Calculated properties

At the PET-OMat-S (machine-learned potential) level, CrIr$_2$Zn (1 1 0) (P4/mmm, tetragonal) (5.8 Å film) shows a surface energy per unit area of 2.4 J m-2.
At the HSE level, Co$_2$Fe$_3$NiPt$_4$ (1 1 0) (Pmm2, orthorhombic) (4.3 Å film) shows a calculated energy band gap of 0.0 eV.
According to r²SCAN, Al$_3$InP$_2$Sb$_2$ (11$\bar{2}$0) (P3m1, trigonal) (10.4 Å film) has an IP of 5.2 eV.
According to vdW-DF-cx, a neutral Se vacancy (next to 4 Ni) in GaNi$_5$Se$_8$ (I$\bar{4}$m2, tetragonal) (28-atom cell, from the pure elements) (remark: doubtful: it includes the strain energy of another functional's geometry) has an E$_f$ of 2.1 eV.